First-principles data

NbRuCu (I4mm) was studied in PET-MAD-S 1.6 (machine-learned potential), where its ΔH_f equals -0.12 eV atom⁻¹. In the lab, RhAs2 (P21/c) shows an optical gap of 1.15 eV (300 K, direct). monoclinic rhodium diarsenide (P21/c) was studied in HSE06, where its calculated energy band gap equals 0.75 eV. orthorhombic Mo4W3Al (Pmmm) was studied in r²SCAN+SOC, where its mean atomic volume equals 15.6 Å³/atom. Within PBEsol, BaAg2S2 (I4/mmm) is found to have a C33 of 101.7 GPa, a C44 of 18.42 GPa, a Poisson's ratio (Voigt–Reuss–Hill average) of 0.329, a longitudinal sound velocity v_l (polycrystalline) of 3.929 km/s, a polycrystalline shear wave velocity of 1.986 km/s and a Θ_D (elastic) of 238.1 K. Within N12, tetragonal lithium tetraiodoaluminate (I-4) (remark: doubtful: it relaxed to a cell whose proportions differ from the given one's by over 8%) is found to have a Θ_D (elastic) of 65.37 K. tetragonal Co2WSi3 (P-4m2) was studied in optB86b-vdW, where its ΔH_f equals -0.35 eV atom⁻¹. CdHg4Se5 (Imm2) was studied in PBEsol, where its compression modulus equals 52 GPa. monoclinic HfVI6 (C2/m) (ε_biax = +1.5% in the (0001) plane) was studied in HSEsol, where its maximum site-projected spin moment equals 2.700 μB.